Computed values

Crystal  Symmetry  Case  Method  Remark  Result
BaPdSn3  #107  r2SCAN-relaxed structure  LAK  -  average carrier speed at the Fermi level 8.59 ×10⁵ m/s
antipolar orthorhombic (Pbca) Hf0.5Zr0.5O2 with Sm on 18.8% of the cation sites and compensating vacancies on 4.69% of the O sites  -  stress-free, one quasi-random Hf13Zr13Sm6O61 cell  r²SCAN+rVV10  the antipolar phase is strongly distorted  effective coordination number of O 3.4; average bond distance of O to its bonded neighbors 2.160 Å
CrB-type VB  Cmcm  -  PBEsol  not checked against measurements  areal ballistic conductance for transport normal to the (111) plane 0.567 ×10¹⁵ S/m²; orientation-averaged ballistic conductance per unit area 0.589 ×10¹⁵ S/m²
monoclinic ZrO2  -  niobium-on-zirconium substitution next to a silicon-on-zirconium substitution, charge -1, C1 symmetry, local vibrational mode: the 2nd highest of 2, mainly a stretch of O-Si  r²SCAN  -  mode kinetic energy fraction on O at 1.65 Å from the defect's Si 0.62; fractional contribution of the defect's silicon atom to the kinetic energy of the mode 0.26; mode kinetic energy fraction on O at 1.70 Å from the defect's Si 0.04